First-principles data

| compound | case | functional | remark | transition level above valence band of Si (+1/0) [eV] | transition level above valence band of Si (0/-1) [eV] |
|---|---|---|---|---|---|
| interstitial H near the interface of SiO2 on Si(111) | 2.0 Å into the amorphous SiO2 from interface 2, bonded to 1 O at charge +1, bonded to 1 H at charge -1 | TASK | one site in one model; the defect moves or rebonds away from this site; the same calculation in HSE06 missed its lab check | 0.03 | 0.87 |